DFT results

According to GGA-PBEsol, a neutral nickel-on-yttrium antisite defect (Ni_Y) in half-Heusler YNiBi (F-43m, no. 216) (24-atom simulation cell) (remark: doubtful: the moment doesn't fit the electron count, so bands are partly filled on this k-mesh) has a total magnetization of the cell of 1.593 Bohr magnetons and a largest local magnetic moment (spin contribution) of 0.807 Bohr magnetons.
According to GGA-PBE, the neutral hydrogen interstitial (H_i) in lithium bromide (LiBr) (I4/mmm, no. 139) ((001)-oriented, in-plane biaxial strain of +2%, supercell size 32 atoms) has a total magnetization of the cell of 1 Bohr magnetons and a largest local magnetic moment (spin contribution) of 0.206 Bohr magnetons.